DFT results

Calculations on ZnTiSb$_2$O$_6$ in P1 with r²SCAN yield a ⟨q$_{Bader}$⟩(Zn) of 1.38 e, a ⟨q$_{Bader}$⟩(Ti) of 2.26 e, a ⟨q$_{Bader}$⟩(Sb) of 1.97 e and a ⟨q$_{Bader}$⟩(O) of -1.26 e. With r²SCAN, we obtain for AcNiSn$_2$ in Cmcm a lightness (L*) of 74, a CIELAB a* of 2, a CIELAB b* of 1 and a C* value in CIELAB color space of 2. With r2SCAN+rVV10, we obtain for AgMgCl$_4$ in P2$_1$/c an EFG V$_{zz}$ (Ag) of -10.4 ×10²¹ V/m², an EFG asymmetry parameter η at the Ag site of 0.25, an EFG V$_{zz}$ (Mg) of -0.83 ×10²¹ V/m², an EFG asymmetry parameter η at the Mg site of 0.39, a Mg quadrupolar coupling constant C$_Q$ (absolute value) of 3.99 MHz and a highest Mg NQR frequency of 1.16 MHz. With r²SCAN, we obtain for KLuP$_2$O$_7$ in P2$_1$/c an incompressibility of 37 GPa. With r²SCAN, we obtain for Zr3Pd3In2Al in Amm2 a D(E$_F$) of 0.33 per eV per atom. Calculations on Sr$_3$GeCl$_2$ in Immm with r2SCAN+rVV10 yield an average volume per atom of 30.7 Å³ per atom. With r²SCAN, we obtain for CuAl in P2$_1$2$_1$2$_1$ a calculated band gap of 0.00 eV. Experiment gives CuAl (body-centered orthorhombic) a band gap of 0 eV (metallic, no gap). With r²SCAN, we obtain for AlBiO8P2 in C2/m, monoclinic a r2SCAN gap without SOC of 4.22 eV. With r2SCAN+rVV10, we obtain for K$_3$Cu$_3$Ta$_2$S$_8$ in C2/c a hole effective mass along the b axis of 1.0 mₑ, a m* of holes at 8° from the normal to (100) of 24 mₑ and a hole mass 8° off the c-axis of 44 mₑ. With r²SCAN, we obtain for MnNi$_5$ in Cm a magnetization of 1.28 T and a spin polarization at E$_F$ of -68 %. With r2SCAN+U, we obtain for CrTi2O5 in P-1 a rigidity modulus of 93.0 GPa, an elastic modulus of 242 GPa, a Poisson ratio of 0.30, a crystallographic density D$_x$ of 4.48 g/cm^3, a bulk modulus under hydrostatic loading of 203 GPa and an A^U of 0.27. With r2SCAN+U, we obtain for KNa$_2$PuBr$_6$ in R3 a magnetization of 0.17 T.